{"compound": "CaNiO₃", "space_group": "P6₃mc, hexagonal", "method": "GGA-PBEsol", "hole mass (harmonic mean over directions) [m_e]": 3.406}
{"compound": "Sn5Ge3O8", "space_group": "P4mm", "system": "+1.2% biaxial strain in the (001) plane", "method": "rev-vdW-DF2", "hole mass (harmonic mean over directions) [m_e]": 2.372, "energy relative to the unstrained cell [meV/atom]": 2.371, "mean in-plane stress, positive in tension [GPa]": 2.079}
{"compound": "KInCl₃", "space_group": "R3̄, rhombohedral", "method": "r²SCAN", "hole mass (harmonic mean over directions) [m_e]": 1.601, "shear modulus (Hill average) [GPa]": 5.31, "Young's modulus (Hill average) [GPa]": 14.54, "elastic constant C11 [GPa]": 32.69, "elastic constant C12 [GPa]": 19.25}
{"compound": "CaPb₂S₃", "space_group": "P3̄m1, trigonal", "method": "WC", "hole mass (harmonic mean over directions) [m_e]": 0.238, "shear modulus (Hill average) [GPa]": 34.61, "Young's modulus (Hill average) [GPa]": 87.40, "elastic constant C11 [GPa]": 103.2, "elastic constant C12 [GPa]": 32.57}